First-principles data

crystal  symmetry  theory  remark  magnetic moment per atom [Bohr magnetons per atom]
rhombohedral KN3 (potassium azide)  R-3m, #166  r2SCAN+rVV10  -  0.00
Pb2DyTaO6  R3  r2SCAN meta-GGA  4f moments left out  0.00
hexagonal rhodium indium tin boride Rh6In2Sn3B2  P-62m, #189  r2SCAN meta-GGA  -  0.00
hexagonal barium magnesium telluride BaMg3Te  P-6m2, #187  GGA-PBEsol  -  0.00
hexagonal strontium silver phosphide SrAgP  P63/mmc, #194  r2SCAN meta-GGA  -  0.00
tetragonal bismuth thorium nitride BiThN  P4/nmm, #129  r2SCAN+rVV10  -  0.00
tetragonal ordered Ba0.5Sr0.5O  I41/amd, #141  r2SCAN meta-GGA  -  0.00
orthorhombic Ag1 Hg1 I1 S1  Pna21, #33  r2SCAN+rVV10  -  0.00